Calculated properties

According to MS1, VMo2C2 in R-3m has a DOS near EF (about ±0.2 eV) of 0.507 states/eV per atom. At the WC level, AlCuCoHf in Pmm2 (on the lattice of TiCoCuAl) shows a DOS near EF (about ±0.2 eV) of 0.592 states/eV per atom and a ⟨vF⟩ of 4.094 10⁵ m/s. According to r2SCAN, W3Ta2Zr in P2/m (on the lattice of TiTa2W3) has a DOS near EF (about ±0.2 eV) of 0.921 states/eV per atom, a Drude plasma energy ħω_p averaged over directions of 6.792 eV and a (ρλ)_avg over directions of 6.631 10⁻¹⁶ Ω m². According to HSE06, RuLiSb2O6 in R3 (on the lattice of LiRuBi2O6) (remark: doubtful: a missing or small moment may come from starting with too little spin, or none) has a DOS near EF (about ±0.2 eV) of 0.301 states/eV per atom.